{"formula": "rhombohedral Hf4Mo", "sg": "R-3m, rhombohedral", "xc": "PET-OMat-S (machine-learned potential)", "volume [Å³/atom]": 20.7}